{"compound": "Fe4Co3", "space_group": "I4/mmm", "system": "at 12 GPa", "method": "DFT (PBEsol)", "electronic DOS in a window of about ±0.2 eV centered on the Fermi energy [states/eV per atom]": 0.785, "degree of spin polarisation around EF [%]": -56.35, "largest single-site spin moment (m_max) [μB]": 2.616}
{"compound": "LuNiIn₂", "space_group": "Cmcm", "system": "-1.2% biaxial strain in the (001) plane", "method": "SG4", "electronic DOS in a window of about ±0.2 eV centered on the Fermi energy [states/eV per atom]": 0.430}
{"compound": "germanium carbide", "space_group": "P3m1", "system": "-3% biaxial strain in the (0001) plane", "method": "DFT-LDA", "electronic DOS in a window of about ±0.2 eV centered on the Fermi energy [states/eV per atom]": 0.181}
{"compound": "TiCoPtCu", "space_group": "Pmmm", "system": "at 6 GPa", "method": "HSE06 hybrid DFT", "electronic DOS in a window of about ±0.2 eV centered on the Fermi energy [states/eV per atom]": 0.173, "average vF [10⁵ m/s]": 4.992}